{"compound": "ZrTa5", "space_group": "Cmmm, no. 65", "method": "r2SCAN", "CIELAB lightness": 71, "a* coordinate in CIELAB color space": 16, "b* value": 2, "chroma (C*_ab)": 16}
{"compound": "RbTcBr5", "space_group": "C2/c, no. 15", "method": "r2SCAN+rVV10", "electron effective mass m* (in-plane) [m_e]": 0.50, "electron density-of-states effective mass [m_e]": 2.5, "300 K effective density of conduction-band states N_C [cm^-3]": 9.9e+19, "energy separation to the next conduction band of the same spin [eV]": 0.37, "hole effective mass m_h* [m_e]": 4.8, "effective hole mass in the layer plane [m_e]": 7.0}
{"compound": "Fe2NiB", "space_group": "Pnma, no. 62", "method": "r2SCAN", "atomic volume [Å³ per atom]": 10}
{"compound": "RbMgInBi2", "space_group": "I-4m2, no. 119", "method": "r2SCAN+rVV10", "D(E_F) with spin-orbit interaction [per eV per atom]": 0.03}
{"compound": "La2Ir3GaGe4", "space_group": "P-4m2, no. 115", "method": "r2SCAN", "real part of the relative permittivity at 633 nm": -3.2, "ε_2 at 633 nm": 13}
{"compound": "La5Cu2Au5", "space_group": "C2/m, no. 12", "method": "r2SCAN", "reflectivity (450 nm) [%]": 43, "reflectivity (550 nm) [%]": 59, "reflectivity (633 nm) [%]": 65, "reflectivity (650 nm) [%]": 66}
{"compound": "Ca4Ag2Ge", "space_group": "R-3m, no. 166", "method": "r2SCAN", "E_f [eV/atom]": -0.4}
{"compound": "HgMnF2", "space_group": "R-3m, no. 166", "method": "r2SCAN+U+rVV10", "optical absorption per unit volume of a small spherical particle in water between 400 and 700 nm [μm²/μm³]": 17, "optical absorption per unit volume of a small spherical particle in water between 700 and 1350 nm [μm²/μm³]": 1.4}